Computed values

crystal	space group	functional	result
Sr4Cu2Al3	C2/m	r2SCAN	Cu 3d electron count per atom (filled states) 9.8; Cu 3d-band center vs. EF (occupied states) -3.28 eV; Al 3p electron count per atom (filled states) 3.0; Al 3p-band center vs. EF (occupied states) -2.02 eV
CrCo2Zn2	I4/mmm	r2SCAN	Cr 3d electron count per atom (filled states) 5.3; Cr 3d-band center vs. EF (occupied states) -2.08 eV; Co 3d electron count per atom (filled states) 7.9; Co 3d-band center vs. EF (occupied states) -2.11 eV; Zn 3d electron count per atom (filled states) 10; Zn 3d-band center vs. EF (occupied states) -7.59 eV
Ta4Cu2N	Fd-3m	r2SCAN	Ta 5d electron count per atom (filled states) 4.0; Ta 5d-band center vs. EF (occupied states) -2.71 eV; Cu 3d electron count per atom (filled states) 9.6; Cu 3d-band center vs. EF (occupied states) -4.10 eV; N 2p electron count per atom (filled states) 4.1; N 2p-band center vs. EF (occupied states) -6.43 eV
C6H10Cl2Cu2N2O2	C2/c	r²SCAN+rVV10	C 2p electron count per atom (filled states) 2.6; occupied C 2p band center relative to the valence band maximum -5.92 eV; O 2p electron count per atom (filled states) 4.4; occupied O 2p band center relative to the valence band maximum -6.99 eV; Cl 3p electron count per atom (filled states) 5.7; occupied Cl 3p band center relative to the valence band maximum -2.73 eV